First-principles data

formula & space group & system & theory & remark & result \\
\hline
Cs3RbS2 & P-4m2 & - & PBEsol & - & n_∞ (orientational average) 1.887 \\
Al5Ga2N7 & R3m, #160 & - & PBEsol & - & n_∞ (orientational average) 2.229; n_e − n_o -0.006 \\
ZrSi5N8 & R-3m & - & PBEsol & - & n_∞ (orientational average) 2.558 \\
BeZnTe2 & P-4m2 & +1.6% uniaxial strain along [110] & PBEsol & - & n_∞ (orientational average) 2.870 \\
O8Si2TaY & I-4, #82 & - & PBEsol & - & n_∞ (orientational average) 2.138; n_e − n_o -0.038 \\
Ba2FO3Sc & P4/nmm, #129 & - & PBEsol & - & n_∞ (orientational average) 1.986; n_e − n_o -0.057 \\
MgO6V2 & C2/m, #12 & biaxially strained by +0.8% in the (001) plane & PBEsol & - & n_∞ (orientational average) 2.018 \\
Au2BeBrI3 & Cm, #8 & - & r2SCAN & - & n_∞ (orientational average) 2.176 \\
O2RbY & P63/mmc, #194 & - & PBEsol & - & n_∞ (orientational average) 1.946; n_e − n_o -0.094 \\
ordered Sr0.5Ca0.5SnTe0.5S1.5 & Pm, #6 & - & PBEsol & doubtful & n_∞ (orientational average) 2.991 \\
NaMgAsO4 & I-4 & - & PBEsol & - & n_∞ (orientational average) 1.575; n_e − n_o 0.014 \\
ZrGeO4 & I41/amd & - & PBEsol & - & n_∞ (orientational average) 2.131; n_e − n_o 0.112 \\
KLuO2 & R3m, #160 & - & PBEsol & - & n_∞ (orientational average) 1.929; n_e − n_o -0.145 \\
Ba2SrS3 & P-3m1 & - & PBEsol & - & n_∞ (orientational average) 2.231; n_e − n_o 0.004 \\
ordered BeCd0.25Zn0.75Se2 & P3m1, #156 & - & PBEsol & - & n_∞ (orientational average) 2.593 \\
Cs3RbPd2Te4 & C2 & - & r2SCAN & doubtful & n_∞ (orientational average) 2.552 \\
Ca3Se2Te & P-3m1, #164 & - & PBEsol & - & n_∞ (orientational average) 2.507; n_e − n_o -0.018 \\
Cd2MgN4W & I-42m, #121 & - & PBEsol & - & n_∞ (orientational average) 2.543; n_e − n_o 0.161 \\
BiORbTe & R3m, #160 & - & PBEsol & doubtful & n_∞ (orientational average) 3.203 \\
AlLiO4Zn2 & I-42m, #121 & - & PBEsol & - & n_∞ (orientational average) 1.896; n_e − n_o -0.003 \\
Hf2KN3 & P-3m1, #164 & - & PBEsol & - & n_∞ (orientational average) 2.717; n_e − n_o -0.669 \\
Ba2BN2I & R-3m & - & PBEsol & - & n_∞ (orientational average) 2.040; n_e − n_o 0.062 \\
Al2MgSe4 & P-42m, #111 & - & PBEsol & - & n_∞ (orientational average) 2.389; n_e − n_o -0.086 \\
AsBaBrCa & R-3m, #166 & - & PBEsol & - & n_∞ (orientational average) 2.359; n_e − n_o -0.113 \\